First-principles data

DFT-HSE06 run on ZrMnZn3Hg in R3m, under uniaxial strain of +2.4% in the [0001] direction finished: calculated bandgap = 0.00 eV
DFT-HSE06 run on rock-salt SnSe, (111) plane strained biaxially by +2.25% finished: calculated bandgap = 0.00 eV; vs observed: unstrained SnSe (Pnma): band gap = 0.9 eV (approximate)
M11-L run on BaTiAs2O8 in P-3, +4.5% biaxial strain in the (0001) plane, other dimensions held finished: calculated bandgap = 2.77 eV
GW (G0W0 from HSE06) run on Tl2ZnF4 in I4/mmm finished: calculated bandgap = 6.28 eV
r2SCAN+D3(BJ)-ATM run on C2H5N11O2 in P-1, P = 3 GPa finished: calculated bandgap = 1.97 eV
DFT-HSE06 run on D8m W5Si3, P = 3 GPa finished: calculated bandgap = 0.00 eV; vs observed: W5Si3 (I4/mcm) at ambient pressure: band gap = 0 eV (a metal, no gap)
DFT-r2SCAN run on CdHgS2 in Pna2_1, (001) plane strained biaxially by -1.5% finished: calculated bandgap = 0.69 eV
DFT-PBEsol run on Nb4Mo2Co7 in R3m, under biaxial strain of +3.6% in the (0001) plane, other dimensions fixed finished: calculated bandgap = 0.00 eV
DD-r2SCANH run on Mg2CuAlS4 in I-42m finished: calculated bandgap = 4.05 eV
DFT-PBEsol run on KNaTa2O6 in Amm2 finished: calculated bandgap = 2.16 eV
DFT-PBEsol run on TaV2 in Cmmm, under uniaxial strain of +1.6% in the [100] direction finished: calculated bandgap = 0.00 eV; vs observed: unstrained TaV2 (C-15, Fd-3m): band gap = 0 eV (a metal, no gap)
HSE12s run on MnIrCoSn in F-43m finished: calculated bandgap = 0.00 eV
DFT-r2SCAN run on C6H4BBrO2 in C2/c, under biaxial strain of -2.25% in the (001) plane, other dimensions fixed finished: calculated bandgap = 3.99 eV
DFT-HSE06 run on GeSiO4 in I41md, -1.5% biaxial strain in the (001) plane finished: calculated bandgap = 5.50 eV
DFT-HSE06 run on NaLaNiCuAs2 in P-6m2, (0001) plane strained biaxially by +0.8% finished: calculated bandgap = 0.00 eV
DFT-PBEsol run on TiNi5As in P4/mmm finished: calculated bandgap = 0.00 eV